First-principles data

1. trigonal CuInSe2 (copper indium selenide) (P3m1): r²SCAN+rVV10 phonon band center 133 cm⁻¹, equivalent Debye temperature for the first phonon frequency moment 254 K, width of the widest forbidden frequency range between phonon bands 19 cm⁻¹, zero-point energy (ZPE) 24.7 meV atom⁻¹, isochoric specific heat capacity (298 K) 0.285 J/(g K) [measured: CuInSe2 (chalcopyrite, I-42d): Debye temperature = 218 K]
2. rhombohedral CdK4Br6 (R-3c): r²SCAN and r²SCAN+rVV10 electronic contribution to the dielectric constant 2.87, ionic permittivity 3.37, optical refractive index 1.70, double refraction 0.005, sub-gap reflectivity R 0.067, electronic contribution to the polarizability 32.6 Å³ per formula unit
3. tetragonal NbKSi2O7 (P4bm): r2SCAN (remark: signs depend on the cell's orientation) second-order non-linear optical coefficient d33 6.25 pm/V, second-order non-linear optical coefficient d31 1.90 pm/V
4. BaSr4S5 (Immm): r²SCAN and r²SCAN+rVV10 electronic contribution to the dielectric constant 4.33, ionic permittivity 6.64, optical refractive index 2.08, double refraction 0.002, sub-gap reflectivity R 0.123, electronic contribution to the polarizability 35.6 Å³ per formula unit
5. triclinic TiMg4N4 (P-1), holes: r²SCAN+SOC Seebeck coefficient at 300 K and a carrier concentration of 1e+18 cm⁻³ 700 μV K⁻¹, Seebeck coefficient at 300 K and a carrier concentration of 1e+19 cm⁻³ 502 μV K⁻¹, Seebeck coefficient at 300 K and a carrier concentration of 1e+20 cm⁻³ 307 μV K⁻¹, Seebeck coefficient at 300 K and a carrier concentration of 1e+21 cm⁻³ 130 μV K⁻¹
6. orthorhombic MoYN3 (Ama2), at a temperature of 300 K: r2SCAN median mean free path of heat carriers 33 nm, median speed of heat-carrying phonons 3.5 km s⁻¹, median τ_ph (heat carriers) 11 ps
7. arsenopyrite-type RuSbTe (P21/c): r²SCAN+SOC (remark: The undoped crystal's own electrons and holes change the coefficient by 10 μV/K or more up to 10¹⁸ per cm³ at 600 K and up to 10¹⁹ at 900 K, and the second set's often at heavier doping and lower temperature too. Those values hang on the gap, and on giving electrons and holes the same relaxation time. r2SCAN usually makes a gap too narrow. HSE06 gives these bands a gap of 1.05 eV) thermoelectric power of the undoped crystal at 600 K with density-of-states scattering 434 μV K⁻¹, thermoelectric power of the undoped crystal at 900 K with density-of-states scattering 273 μV K⁻¹
8. NaUO2(BO3) (Pbcm): HSE06 electronic contribution to the dielectric constant 3.06, optical refractive index 1.75, double refraction 0.162, sub-gap reflectivity R 0.074, electronic contribution to the polarizability 10.4 Å³ per formula unit
9. rhombohedral Bi2MnTe4 (manganese bismuth telluride) (R-3m): r²SCAN+rVV10 average on-site harmonic force constant for bismuth 76 N/m, average on-site harmonic force constant for manganese 47 N/m, average on-site harmonic force constant for tellurium 69 N/m
10. TiAl3-type InPd3 (I4/mmm): r2SCAN unscreened plasma energy ħω_pl 5.9 eV, ⟨v_F²⟩^(1/2) 0.79 ×10⁶ m/s, logarithmic average phonon frequency ω_log 13 meV, coupling-weighted RMS phonon energy 15 meV, Eliashberg function moment 2∫ω α²F(ω) dω 31 meV², phonon energy ħω where cumulative λ(ω) reaches λ/2 14 meV
11. trigonal CdNa2TeS (P3m1), at a temperature of 300 K: r²SCAN+rVV10 lattice thermal conductivity κ_L 1.2 W/mK, isotopically pure κ_ph 1.2 W/mK, lattice thermal conductivity including grain-boundary scattering (100 nm grains) 0.94 W/mK, lattice contribution to the thermal diffusivity 0.76 mm²/s, constant-volume heat capacity 1.53 MJ/(m³ K), anharmonic phonon linewidth as a percentage of phonon frequency (weighted by heat capacity) 5.2
12. orthorhombic K2TiO3 (potassium metatitanate) (Cmcm): r2SCAN average on-site harmonic force constant for potassium 47 N/m, average on-site harmonic force constant for titanium 496 N/m, average on-site harmonic force constant for oxygen 189 N/m
13. orthorhombic AlInCa2O5 (Cmc2_1): r2SCAN (remark: without LO-TO splitting) top zone-centre optical mode 781 cm⁻¹
14. O3-sodium chromium oxide, at a temperature of 600 K: r²SCAN+U 50% thermal conductivity accumulation frequency at 100 nm grain size 177 cm⁻¹, 90% thermal conductivity accumulation frequency at 100 nm grain size 331 cm⁻¹
15. monoclinic In2BaAs2 (P2/m), n-type conduction: HSE06+SOC Seebeck coefficient at 900 K and a carrier concentration of 1e+18 cm⁻³ -378 μV K⁻¹, Seebeck coefficient at 900 K and a carrier concentration of 1e+19 cm⁻³ -231 μV K⁻¹, Seebeck coefficient at 900 K and a carrier concentration of 1e+20 cm⁻³ -124 μV K⁻¹
16. monoclinic NaAuS2O8 (P2_1/c), holes: r²SCAN+SOC (remark: The holes are so heavy that they may hop rather than move in bands, which the calculation assumes) Seebeck coefficient at 900 K and a carrier concentration of 1e+18 cm⁻³ 828 μV K⁻¹, Seebeck coefficient at 900 K and a carrier concentration of 1e+19 cm⁻³ 630 μV K⁻¹, Seebeck coefficient at 900 K and a carrier concentration of 1e+20 cm⁻³ 432 μV K⁻¹, Seebeck coefficient at 900 K and a carrier concentration of 1e+21 cm⁻³ 234 μV K⁻¹
17. monoclinic Ca5SrS6 (C2/m), at a temperature of 300 K: r2SCAN 50% thermal conductivity accumulation frequency at 100 nm grain size 110 cm⁻¹, 90% thermal conductivity accumulation frequency at 100 nm grain size 201 cm⁻¹
18. chalcostibite-type copper antimony diselenide: r²SCAN+rVV10 vib. free energy (50 K) 22 meV atom⁻¹, vib. free energy (100 K) 16 meV atom⁻¹, vib. free energy (200 K) -10 meV atom⁻¹, vib. free energy (298 K) -48 meV atom⁻¹, vib. free energy (600 K) -207 meV atom⁻¹, vib. free energy (1000 K) -477 meV atom⁻¹
19. trigonal CaBr2·6H2O (P321): r²SCAN and r²SCAN+rVV10 static dielectric constant κ 6.8
20. HfRhBi (F-43m), electrons: r²SCAN+SOC (remark: The undoped crystal's own electrons and holes change the coefficient by 10 μV/K or more up to 10¹⁸ per cm³ at 600 K and up to 10¹⁹ at 900 K, and the second set's often at heavier doping and lower temperature too. Those values hang on the gap, and on giving electrons and holes the same relaxation time. HSE06 gives these bands a gap of 0.76 eV) Seebeck coefficient at 900 K and a carrier concentration of 1e+18 cm⁻³ -157 μV K⁻¹, Seebeck coefficient at 900 K and a carrier concentration of 1e+19 cm⁻³ -301 μV K⁻¹, Seebeck coefficient at 900 K and a carrier concentration of 1e+20 cm⁻³ -190 μV K⁻¹, Seebeck coefficient at 900 K and a carrier concentration of 1e+21 cm⁻³ -146 μV K⁻¹
21. russellite bismuth tungsten oxide, holes: r²SCAN+SOC Seebeck coefficient at 900 K and a carrier concentration of 1e+18 cm⁻³ 819 μV K⁻¹, Seebeck coefficient at 900 K and a carrier concentration of 1e+19 cm⁻³ 621 μV K⁻¹, Seebeck coefficient at 900 K and a carrier concentration of 1e+20 cm⁻³ 423 μV K⁻¹, Seebeck coefficient at 900 K and a carrier concentration of 1e+21 cm⁻³ 228 μV K⁻¹
22. CaCuF5 (C2/c): r²SCAN and HSE06 strongest infrared line wavenumber 561 cm⁻¹, intensity of the strongest IR band 550 km/mol, combined IR intensity of all vibrational modes 2195 km/mol, highest polar LO phonon frequency 663 cm⁻¹
23. hexagonal Ti3AlC2 (titanium aluminium carbide 312) (P6_3/mmc): r2SCAN phonon energy ħω below which 50% of the resistivity ρ(77 K) arises 24 meV
24. monoclinic Sn4Co3 (C2/m): r2SCAN (remark: In frozen waves, with the same functional and other k-points, the mode nearest to the one at 65 cm⁻¹ lies at 87, so that frequency is doubtful) per cent change in a-axis length for a unit-cell volume change of 1 per cent 0.35, percentage b-axis strain at 1% volumetric strain 0.25, linear strain along c (%) per 1% increase in volume 0.35
25. monoclinic CdAg2SiSe2S2 (C2): r2SCAN (remark: signs depend on the cell's orientation) Pockels coefficient r61 -1.21 pm/V, Pockels coefficient r22 0.57 pm/V
26. MgMn5O7F (R3m): r²SCAN+U and HSE06 highest electromechanical coupling k² in the thickness-shear mode 1.1 %, largest thin-film piezoelectric coefficient e_31,f 0.23 C/m2, maximum thin-film energy harvesting figure of merit 0.56 GPa
27. orthorhombic SnCa2GeN4 (Pmn2_1): r2SCAN (remark: without LO-TO splitting) top zone-centre optical mode 761 cm⁻¹
28. monoclinic Cu3TlSe2 (C2/m), holes: r²SCAN+SOC (remark: The undoped crystal's own electrons and holes change the coefficient by 10 μV/K or more up to 10¹⁹ per cm³ at 300 K, up to 10²⁰ at 600 K and up to 10²⁰ at 900 K, and the second set's often at heavier doping and lower temperature too. Those values, of which some even have their sign reversed, hang on the gap, and on giving electrons and holes the same relaxation time. r2SCAN usually makes a gap too narrow. HSE06 gives these bands a gap of 0.62 eV) peak thermoelectric power factor per relaxation time at 300 K 10 ×10¹⁰ W/(m K² s), peak thermoelectric power factor per relaxation time at 600 K 23 ×10¹⁰ W/(m K² s), peak thermoelectric power factor per relaxation time at 900 K 35 ×10¹⁰ W/(m K² s)
29. monoclinic C3H4KN7O (P2_1), n-type conduction: r²SCAN+SOC (remark: The electrons are so heavy that they may hop rather than move in bands, which the calculation assumes) Seebeck coefficient at 600 K and a carrier concentration of 1e+18 cm⁻³ -772 μV K⁻¹, Seebeck coefficient at 600 K and a carrier concentration of 1e+19 cm⁻³ -574 μV K⁻¹, Seebeck coefficient at 600 K and a carrier concentration of 1e+20 cm⁻³ -376 μV K⁻¹, Seebeck coefficient at 600 K and a carrier concentration of 1e+21 cm⁻³ -182 μV K⁻¹
30. tetragonal Ti2CN (P4/mmm): r2SCAN vib. free energy (50 K) 79 meV atom⁻¹, vib. free energy (100 K) 78 meV atom⁻¹, vib. free energy (200 K) 74 meV atom⁻¹, vib. free energy (298 K) 63 meV atom⁻¹, vib. free energy (600 K) -4 meV atom⁻¹, vib. free energy (1000 K) -147 meV atom⁻¹
31. Ba7SrTi8O24 (I4mm), electrons: HSE06+SOC peak thermoelectric power factor per relaxation time at 300 K 9.1 ×10¹⁰ W/(m K² s), peak thermoelectric power factor per relaxation time at 600 K 23 ×10¹⁰ W/(m K² s), peak thermoelectric power factor per relaxation time at 900 K 37 ×10¹⁰ W/(m K² s)
32. chalcopyrite lithium aluminum ditelluride: r²SCAN+rVV10 isochoric specific heat capacity (298 K) 0.313 J/(g K)